Calculated properties

LDA (VWN) gives LaYNb<sub>4</sub>Ru<sub>6</sub> (#139) (remark: doubtful: it includes the strain energy of another functional's geometry) a ΔE<sub>mix</sub> vs. P4/mmm YNb<sub>2</sub>Ru<sub>3</sub> and P4/mmm LaNb<sub>2</sub>Ru<sub>3</sub> of 16.48 meV per atom.